According to r2SCAN molecular dynamics, one impact of a neutral 50 eV Ar atom on bare Si(100), with buckled dimers (p(2×2)) (incident at 30° from the normal, on a line that passes 0.40 Å from Si 0.7 Å below the top and 1.33 Å from Si 1.4 Å below the top, slab at 0 K, depths below the host's highest atom, negative above it) (remark: the slab is thin for this impact; one trajectory, not a mean) has a depth of the projectile (at 23.2 fs) of -0.40 Å, a depth of the projectile (at 30 fs) of -0.15 Å, a depth of the projectile (at 73.4 fs) of -0.25 Å, a depth of the projectile (at 121.5 fs) of -1.27 Å, a depth of the projectile (at 156 fs) of -2.30 Å and a depth of the projectile (at 201.6 fs) of -3.85 Å.

According to HSE06 on r2SCAN geometries, an O atom (bonded to 2 In and 2 Zn at 1.92 to 2.21 Å) in amorphous InGaZnO4 of low density (5.24 g/cm³) (defect-free, quenched sample 2) (remark: such values missed their lab check; a learned potential made the glass) has a quadrupole coupling C_Q of ¹⁷O of -1.81 MHz.

At the PBE0-D3(BJ)/SMD//B3LYP-D4 level, Si-O cleavage by aqueous HF/HCl in a Si(OH)3-OSiH3 cluster representing SiO2 (1 M pre-complexed etchant, +3 explicit H2O, associative route) (remark: this method missed its lab check) shows a Gibbs energy of the reactant complex relative to the separated reactants (25 °C) of 7.3 kJ/mol, a Gibbs energy of the first transition state relative to the separated reactants (Si-F forms and H transfer, 25 °C) of 60.2 kJ/mol, a Gibbs energy of the first intermediate relative to the separated reactants (adduct, 25 °C) of 38.0 kJ/mol, a Gibbs energy of the second transition state relative to the separated reactants (H transfer, 25 °C) of 44.2 kJ/mol, a Gibbs energy of the second intermediate relative to the separated reactants (adduct, 25 °C) of 36.8 kJ/mol and a Gibbs energy of the product complex relative to the separated reactants (25 °C) of 3.9 kJ/mol.

According to detailed balance with unit sticking on RPBE//rev-vdW-DF2, AlH2Br_ads on tungsten (110) (remark: the same calculation in rev-vdW-DF2 missed its lab check on binding energies; some starts fell apart, so it may be short-lived) has a log10 of the desorption rate constant in s⁻¹ (200 °C) of -13.4, a log10 of the desorption rate constant in s⁻¹ (300 °C) of -8.2 and a log10 of the desorption rate constant in s⁻¹ (400 °C) of -4.5.

At the rev-vdW-DF2//r2SCAN+rVV10 level, SiH4 adsorbed on bare amorphous HfO2 (coverage 0.84 per nm², reacted: split into SiH3 (on O) and H (on Hf), 1 Si-H bond opened) (remark: not checked against measurements; one small patch, and a learned potential made the glass; other products may be lower) shows a reactive adsorption energy from the gas (negative if exothermic) of -1.25 eV.

According to r2SCAN ΔSCF, O on N's site next to interstitial H in BN (F-43m) (charge 0, atom: O with 3 B at 1.55 Å, part of the defect) (remark: such values missed their lab check) has a core-level O 1s binding-energy shift (relative to O on N's site at charge +1) of -1.56 eV, an initial-state part of the O 1s shift (relative to O on N's site at charge +1) of -1.91 eV and a final-state (screening) part of the O 1s shift (relative to O on N's site at charge +1) of 0.35 eV.

According to transition-state theory on optB88-vdW//r2SCAN+rVV10, the reaction O-H* + Ru(cymene)(chd) → O-Ru(chd)(cymene·H)* (Ru(cymene)(chd) = (1,3-cyclohexadiene)(p-cymene)ruthenium) on methylated a-SiO2 slab modeling SiOCH, bearing 2.8 Si-CH3 groups and 1.4 OH groups per nm² (surface cell area 1.45 nm², p = 10 Pa) (remark: r2SCAN+rVV10 missed its lab check on sticking probabilities; a lower path may exist; one patch of a glass that a learned potential made; the slab may have a lower form; with estimated vibrations) has a log10 of the rate constant of the reaction from the adsorbed state in s⁻¹ (250 °C) of -2.7.

According to r²SCAN, interstitial Cl in an Mo(110)-electroded amorphous SiO2 stack with an areal O excess of 1.8 nm⁻² (interface #1, 1.9 Å from the electrode's outermost atomic layer, 8.9×10¹³/cm²) (remark: one site in one model; only its sign was checked against measurements) has a shift of the electron barrier (positive if the effective work function rises) of 0.03 eV.

According to HSE06-D3(BJ)//r2SCAN+rVV10, the reaction Si3H8(g) → Si2H5* + SiH3* (dissociative adsorption) at neighbouring atoms of two dimers in one row (bare Ge and bare Ge) on Si(001)-(2×1) with all other surface sites capped by H (2.36 nm² supercell) (remark: r2SCAN+rVV10 missed its lab check on barriers) has an activation barrier (from the adsorbed state) of 0.31 eV, a transition-state energy (relative to the separated reactants) of -0.48 eV, a reverse barrier of 2.20 eV and an overall barrier (largest rise from any state to a later one) of 0.31 eV.

According to ωB97M-V/SMD//B3LYP-D4 with no outer waters, [CoBr(H2O)5]+ in water (oct., spin mult. 4) has an intrinsic atomic orbital charge on Co of 1.38 e, an intrinsic atomic orbital charge on the Br ligand of -0.80 e, a mean intrinsic atomic orbital charge per water ligand of 0.08 e, an intrinsic atomic orbital charge on the most positive H of 0.433 e and a spin population on Co of 2.79.

At the r2SCAN+rVV10 level, a lone molybdenum adatom on a pseudomorphic Re monolayer film on Ru(0001) (remark: the added element's arrangement is assumed) shows a distance to the nearest Re atom (at the easiest hop's saddle) of 2.37 Å, a height above the clean surface's outermost atom (at the easiest hop's saddle) of 1.88 Å, a Bader charge (at the easiest hop's saddle) of 0.30 e and a magnitude of its Hirshfeld spin moment (at the easiest hop's saddle) of 0.00 μB.

According to RPBE//rev-vdW-DF2, adsorbed SiF2 on Mo(110) with preadsorbed O at 10.7 atoms/nm² (supercell area of 1.12 nm²) (remark: the same calculation in rev-vdW-DF2 missed its lab check on clean surfaces; the layer rearranges into a higher form than its reference, and a lower one may exist; the layer has a lower arrangement that the search missed) has an adsorption energy (negative if bound) of -1.13 eV and a change in adsorption energy from the clean surface (positive if weaker) of 0.80 eV.